formula; space group; case; functional; remark; ΔE_sub [eV]
hexagonal NaCuAs; P6_3/mmc, hexagonal; Zr_Na, 1 out of 8; revPBE; doubtful: it includes the strain energy of another functional's geometry; -1.95
LaSi2NbO8; I-4m2; In substituting for Si (site 2 of 2), 1 in 6; DFT (PBEsol); doubtful; 6.86
TaSn2S3Se3; -; Te_S (site 1 of 3) in a sheet, 1 out of 9; SevenNet-l3i5 (machine-learned potential); -; 0.63
magnesia (MgO); -; Sb_Mg, 1 out of 16; WC; doubtful: it includes the strain energy of another functional's geometry; 8.47